Computed values

1. a-InGaZnO4 (low density, 4.75 g/cc), O atom (neighbours Ga at 1.84 Å (which has 4 O), Ga at 1.88 Å (3 O), In at 2.16 Å (5 O); 2.53 Å from the defect) at an O vacancy holding one H (charge 0; as H on metal; the missing O was bonded to 2 In and 1 Ga; nearest metals Ga at 1.8 Å, In at 2.2 Å, In at 2.4 Å, Ga at 3.3 Å and Zn at 3.3 Å): LAK on r2SCAN geometries (remark: not checked against measurements; a learned potential made the glass; it may ionize in a larger cell; this form is never the stable one in HSE06) isotropic ¹⁷O hyperfine coupling -176 MHz, principal ¹⁷O hyperfine value (smallest in size) -167 MHz, principal ¹⁷O hyperfine value (middle in size) -168 MHz, principal ¹⁷O hyperfine value (largest in size) -195 MHz